{"formula": "Ca3Rh2Bi3", "sg": "Cmcm", "xc": "r2SCAN+rVV10", "bulk elastic modulus [GPa]": 65}
{"formula": "rhombohedral Bi3SbTe6", "sg": "R3m", "xc": "HSE", "cell volume per atom [Å^3/atom]": 35.8}
{"formula": "orthorhombic calcium hafnium oxide", "sg": "Pnma", "case": "non-spin-polarized", "xc": "r²SCAN", "cell volume per atom [Å^3/atom]": 12.7}
{"formula": "monoclinic Ba2AlGe2", "sg": "C2/m", "xc": "r²SCAN", "formation enthalpy [eV atom⁻¹]": -0.60}